Calculated properties

| Formula | Case | Functional | Remark | Al-C separation at the saddle point for the dissociating bond [Å] | TS imaginary mode frequency with a frozen slab (absolute value) [cm⁻¹] | Total net Bader charge of the adsorbed species in the TS geometry [e] | ZPE correction to E_a,fwd [eV] |
|---|---|---|---|---|---|---|---|
| bond scission in AlH(CH3)2* to give AlH(CH3)* and CH3* on the NiAl(110) slab terminated by Al and Ni and precovered with nickel at 22.4 atoms/nm² | 0.94 nm² cell | rev-vdW-DF2 | the surface itself rearranges | 3.05 | 69 | 0.64 | -0.02 |